{"formula": "Sc2PBi", "sg": "R3m", "xc": "DFT-LDA", "density of states within about 0.4 eV of the Fermi level [states/eV per atom]": 0.701}
{"formula": "Sn2Mn3Se2", "sg": "R-3m", "xc": "hybrid DFT (HSE06)", "largest spin moment on one atom [μB]": 3.499}
{"formula": "Ti3Zr3GeSi2", "sg": "P31m", "xc": "DFT (r2SCAN)", "density of states within about 0.4 eV of the Fermi level [states/eV per atom]": 0.679}
{"formula": "La3Pd2Sn4", "sg": "C2/m", "case": "(010) surface, 9.4 Å film", "xc": "hybrid DFT (HSE06)", "remark": "doubtful: it includes the strain energy of another functional's geometry", "surface energy [J/m²]": 1.00}
{"formula": "(110) Mo2AsS2 surface", "sg": "P21/m", "case": "d_slab = 11.2 Å", "xc": "DFT (PBEsol)", "density of states within about 0.2 eV of the Fermi level [states/eV per atom]": 0.533}
{"formula": "(100) Hg2MgS3 surface", "sg": "Cmc21", "case": "d_slab = 6.1 Å", "xc": "hybrid DFT (HSE06)", "ionization energy [eV]": 6.71}
{"formula": "(101) Sn2V surface", "sg": "I4/mcm", "case": "d_slab = 8.3 Å", "xc": "HSEsol", "remark": "doubtful: it includes the strain energy of another functional's geometry", "surface energy [J/m²]": 1.13}
{"formula": "(001) FeNbGe surface", "sg": "Pnma", "case": "d_slab = 10.5 Å", "xc": "DFT (PBEsol)", "remark": "doubtful", "density of states within about 0.2 eV of the Fermi level [states/eV per atom]": 0.885, "spin polarisation near the Fermi level [%]": -5.75, "largest spin moment on one atom [μB]": 2.227}
{"formula": "Ag2Cu3", "sg": "R-3m", "case": "(0001) surface, 10.7 Å film", "xc": "r2SCAN+SOC", "density of states within about 0.2 eV of the Fermi level [states/eV per atom]": 0.280}
{"formula": "Ti4La3CaO12", "sg": "Pm", "case": "neutral missing O atom (site 1 of 8), 40-atom supercell", "xc": "DFT (r2SCAN)", "density of states within about 0.4 eV of the Fermi level [states/eV per atom]": 0.412}
{"formula": "ordered AlP0.4As0.6", "sg": "Imm2", "xc": "DFT (PBEsol)", "hole mass (harmonic mean over directions) [m_e]": 0.395}
{"formula": "GeSiC", "sg": "Cm", "xc": "DFT (PBEsol)", "density of states within about 0.4 eV of the Fermi level [states/eV per atom]": 0.184}